Computed values

bare InP(110), etch step *InCl + Cl2(g) → *InCl-Cl + Cl (on 1 P), where Cl is shared with In (Cl2 splitting its Cl-Cl bond; once the site has reacted with 1 Cl2), 1.47 nm² cell by RPBE//r²SCAN+rVV10 (remark: not checked against measurements; a barrierless path may exist; a higher saddle may lie on the way; a lower path may exist; the saddle covers only a later part of the step; the saddle covers only part of the step) => reverse barrier 0.13 eV
clean GaN(10-10) surface, reaction Mg(C5H5)2(g) → MgC5H5* + C5H5* (dissociative adsorption; MgC5H5 goes to the N atom and C5H5 to the Ga atom) at two top atoms that face each other across a trough (bare Ga and bare N), lateral cell area of 1.32 nm² by ωB97M-V//r²SCAN+rVV10 (remark: r2SCAN+rVV10 missed its lab check on barriers; a higher saddle may lie on the way; a lower path may exist; crowded by its periodic images; the saddle covers only a later part of the step; the saddle covers only part of the step) => reverse barrier 0.16 eV